First-principles data

| Crystal | Space group | Theory | Volume [A^3/atom] |
|---|---|---|---|
| Sr2Pt3AuAl4 intermetallic | P-4m2, no. 115 | r2SCAN meta-GGA | 20.1 |